Simulation summary

| Compound | Case | Functional | Remark | NQCC C_Q for ¹⁷O [MHz] |
|---|---|---|---|---|
| amorphous InGaZnO4 of low density (4.75 g/cm³) | O atom (bonded to 1 In and 2 Ga; 3.42 Å from the defect) at interstitial H (charge +1; as a hydroxyl; nearest metals Ga at 2.5 Å, Ga at 2.7 Å, In at 2.8 Å, Ga at 3.3 Å and Ga at 3.9 Å) | LAK on r²SCAN geometries | such values missed their lab check; a learned potential made the glass; includes a lasting rearrangement of the glass | 6.63 |